Computed values

compound	case	functional	remark	reaction barrier with respect to the adsorbed initial state [eV]	TS energy relative to isolated reactants [eV]	reverse barrier from the adsorbed products [eV]
(101) surface of α-cristobalite SiO<sub>2</sub> with 4.9 Q³ silanols per nm²	reaction O-WF5* + MeOH → O-WF4(OMe)* + HF (co-reactant's ligand exchange; following O-H* + WF6 → O-WF5* + HF; the grafted W is bonded to one O of the surface), simulation box cross-sectional area: 1.63 nm2	rev-vdW-DF2//r2SCAN+rVV10	r2SCAN+rVV10 missed its lab check on barriers	0.96	0.16	0.82